Computed values

compound	space group	system	expt.	functional	remark	result
(001) triclinic Cu17Ag23 surface	P1, triclinic	-	-	RPBE	-	E_surf 0.72 J/m²
tetragonal Zr21S8	I4/m, tetragonal	-	-	DFT (r2SCAN)	-	mass density 6.28 g/cm³; decomposition energy (negative if stable) 12 meV per atom; E_coh 5.96 eV/atom; DOS(EF) 0.72 per eV per atom
orthorhombic YAgSe2	P2_12_12_1, orthorhombic	-	-	r²SCAN+rVV10	with most of the surface rearranged	degree of elongation of the equilibrium particle shape 1.01; equilibrium crystal shape (ECS) flatness 1.013; fraction of the Wulff shape covered by the predominant {hkl} family 17 %; average surface energy of the equilibrium crystal shape 0.71 J/m²; formation energy E_f of 5 nm NPs -1.282 eV/atom; Wulff crystal sphericity 0.96
monoclinic Cu2CdSiTe2S2	C2, monoclinic	-	-	the study of doping limits (r²SCAN, against HSE06's band edges)	-	CBM energy minus n-type Fermi-level pinning energy 1.00 eV; p-type pinning level E_pin − E_VBM -0.12 eV; higher of the two doping limits, each measured into the gap from its band edge 1.00 eV
(103) orthorhombic ZrMoMn surface	Imma, orthorhombic	-	-	RPBE	-	energy of hydrogen adsorption with the revised Perdew–Burke–Ernzerhof (RPBE) functional -0.84 eV
tetragonal NbSiO4	I4_1/amd, tetragonal	carbon interstitial	-	DFT (r2SCAN)	-	M_tot(host cell + one C atom) − M_tot(host cell) 0.00 μB
zircon-type ThGeO4	-	-	bulk modulus = 186 GPa (zircon)	DFT (r2SCAN)	-	B0 169 GPa
(001) tetragonal Ba4Zr3O10 surface	I4/mmm, tetragonal	-	-	band alignment in G0W0 (on r²SCAN's bands)	-	G₀W₀ ionisation potential (IP) 5.23 eV; G0W0 electron affinity of the most stable surface -0.01 eV